Task: estimate the r2SCAN-D4//rev-vdW-DF2 result for solid Mo(C9H14N2)(CO)5 (C9H14N2 has SMILES C=CCN1[C-]=[N+](CC=C)CC1) (hypothetical molecular crystal isostructural with its tungsten counterpart, space group P21/c, 4 formula units per primitive cell) (remark: the same calculation in rev-vdW-DF2 missed its lab check on differences between like compounds; melting and decomposition are ignored; this method overstates metal-organics' vapor pressures, on average over tenfold).
Answer: log₁₀[p_vap(25 °C)/Pa] -1.3, log₁₀[p_vap(50 °C)/Pa] 0.2, log₁₀[p_vap(100 °C)/Pa] 2.7, log₁₀[p_vap(150 °C)/Pa] 4.6 and T_sub at a vapor pressure of 1 Torr 360 K

Task: estimate the r2SCAN+rVV10//rev-vdW-DF2 result for solid Ce2(OtBu)8 (molecular crystal, space group P21/c, 2 formula units per primitive cell) (remark: the same calculation in rev-vdW-DF2 missed its lab check on differences between like compounds; melting and decomposition are ignored; a very soft mode may overstate the entropy and pressure).
Answer: log₁₀[p_vap(25 °C)/Pa] -5.4, log₁₀[p_vap(50 °C)/Pa] -3.2, log₁₀[p_vap(100 °C)/Pa] 0.3, log₁₀[p_vap(150 °C)/Pa] 3.0 and T_sub at a vapor pressure of 1 Torr 405 K

Q: What does PBE0-D4//rev-vdW-DF2 give for solid Fe(C8H7F3NOS)2 (C8H7F3NOS has SMILES Cc1nc(C=C([O-])C(F)(F)F)sc1C) (molecular crystal, sp. gr. C2/c, Z(primitive) = 4) (remark: the same calculation in rev-vdW-DF2 missed its lab check on differences between like compounds; melting and decomposition are ignored; this method overstates metal-organics' vapor pressures, on average over tenfold)?
A: The log₁₀[p_vap(25 °C)/Pa] is -6.3, the log₁₀[p_vap(150 °C)/Pa] is 1.3, the log₁₀[p_vap(200 °C)/Pa] is 3.1, the log₁₀[p_vap(250 °C)/Pa] is 4.6 and the T_sub at a vapor pressure of 1 Torr is 445 K.

Task: estimate the PBE0-D4//rev-vdW-DF2 result for solid Cu(S2CNMe2)2 (molecular crystal, sp. gr. C2/c, Z(primitive) = 4) (remark: the same calculation in rev-vdW-DF2 missed its lab check on differences between like compounds; melting and decomposition are ignored; this method overstates metal-organics' vapor pressures, on average over tenfold; a very soft mode may overstate the entropy and pressure).
Answer: log₁₀[p_vap(175 °C)/Pa] 0.8

Q: What does r2SCAN+rVV10//rev-vdW-DF2 give for solid In2(C4H11OSi)2(CH2SiMe3)4 (C4H11OSi has SMILES C[Si](C)(C)C[O-], CH2SiMe3 has SMILES C[Si](C)(C)[CH2-]) (molecular crystal, space group P-1, 2 formula units per primitive cell, hypothetical packing copied from the Ga analogue) (remark: the same calculation in rev-vdW-DF2 missed its lab check on differences between like compounds; melting and decomposition are ignored; a very soft mode may overstate the entropy and pressure)?
A: The log₁₀[p_vap(25 °C)/Pa] is -6.7, the log₁₀[p_vap(125 °C)/Pa] is 0.3, the log₁₀[p_vap(175 °C)/Pa] is 2.6, the log₁₀[p_vap(225 °C)/Pa] is 4.4 and the T_sub at a vapor pressure of 1 Torr is 437 K.

Q: What does r2SCAN+rVV10//rev-vdW-DF2 give for solid C4H14B2Cl6N2Si2 (SMILES C[Si](C)(Cl)[NH+]1[B-](Cl)(Cl)[NH+]([Si](C)(C)Cl)[B-]1(Cl)Cl) (molecular crystal, space group Pbca, 4 formula units per primitive cell) (remark: the same calculation in rev-vdW-DF2 missed its lab check on differences between like compounds; melting and decomposition are ignored)?
A: The log₁₀[p_vap(25 °C)/Pa] is -3.3, the log₁₀[p_vap(100 °C)/Pa] is 0.7, the log₁₀[p_vap(150 °C)/Pa] is 2.6, the log₁₀[p_vap(200 °C)/Pa] is 4.1 and the T_sub at a vapor pressure of 1 Torr is 408 K.

Q: What does r2SCAN+rVV10//rev-vdW-DF2 give for solid Fe(C7H4F6P)2 (molecular crystal, space group C2/c, 2 formula units per primitive cell) (remark: the same calculation in rev-vdW-DF2 missed its lab check on differences between like compounds; melting and decomposition are ignored)?
A: The log₁₀[p_vap(25 °C)/Pa] is -4.7, the log₁₀[p_vap(50 °C)/Pa] is -3.0, the log₁₀[p_vap(100 °C)/Pa] is -0.3, the log₁₀[p_vap(150 °C)/Pa] is 1.8 and the T_sub at a vapor pressure of 1 Torr is 433 K.

Task: estimate the PBE0-D4//rev-vdW-DF2 result for solid C8H24B2N2 (SMILES CC(C)(C)[NH+]1[BH2-][NH+](C(C)(C)C)[BH2-]1) (molecular solid, SG Pbca, 4 f.u./cell) (remark: the same calculation in rev-vdW-DF2 missed its lab check on differences between like compounds; melting and decomposition are ignored).
Answer: log₁₀[p_vap(25 °C)/Pa] 2.1, log₁₀[p_vap(50 °C)/Pa] 3.1, log₁₀[p_vap(100 °C)/Pa] 4.8, log₁₀[p_vap(150 °C)/Pa] 6.0 and T_sub at a vapor pressure of 1 Torr 299 K